Computed values

- Si(100)-(2×1):H with one H per dimer atom, etch step (*Si)2(*SiH)Si• + CF4(g) → (*Si)2(*SiH)SiF + CF3(g) (the dangling bond taking F from CF4), 1.18 nm² supercell: HSE06-D3(BJ)//r2SCAN+rVV10 (remark: its k-points omit Γ, so the gap may be too wide) E$_{LUMO}$ of the reacted slab (E$_{vac}$ = 0, any gas product removed) -3.61 eV
- SiO$_{2}$(101) (α-cristobalite, 4.9 single silanols/nm²), reaction La-O-H* + GaMe3 → La-O-GaMe2* + CH4 (next cycle's ligand exchange; following O-H* + LaCp3 → O-La(C5H5)2* + CpH and then O-La(C5H5)2* + H2O → O-La(C5H5)(OH)* + CpH and then O-La(C5H5)(OH)* + H2O → O-La(OH)2* + CpH; the grafted La is bonded to two O and two OH of the surface), 1.63 nm² surface cell: HSE06-D3(BJ)//r2SCAN+rVV10 (remark: the starting surface has a lower form) post-reaction slab LUMO (vs. vacuum, any volatile product removed) -1.13 eV
- Ge(100)-(2×1):F with one F per dimer atom, etch step (*Ge)2(*GeF)GeF + MeOH(g) → (*Ge)2(*GeF)Ge(OCH3) + HF(g) (MeOH replacing F), 1.28 nm² supercell: r2SCAN+rVV10 (remark: its k-points omit Γ, so the gap may be too wide) E$_{LUMO}$ of the reacted slab (E$_{vac}$ = 0, any gas product removed) -5.41 eV